Simulation summary

We ran r²SCAN on triclinic Sc8Al24CN32 (P1) (without spin polarization) and found that its mass per unit volume is 3.30 g/cm3 and its cohesion energy is 5.80 eV atom⁻¹. We ran r2SCAN+rVV10 on trigonal CoBaO2 (P3_121) and found that its mass per unit volume is 5.81 g/cm3, its energy relative to competing phases is 28 meV atom⁻¹ and its cohesion energy is 5.27 eV atom⁻¹. When monoclinic MgBa4 (C2/m) is calculated with r²SCAN, the mass per unit volume is 3.28 g/cm3, the cohesion energy is 2.00 eV atom⁻¹ and the DOS at the Fermi level is 0.69 per eV per atom. We ran r2SCAN+rVV10 on Cu3SbTe4 (I-42m) and found that its mass per unit volume is 6.22 g/cm3, its energy relative to competing phases is 26 meV atom⁻¹, its cohesion energy is 3.20 eV atom⁻¹ and its DOS at the Fermi level is 0.26 per eV per atom.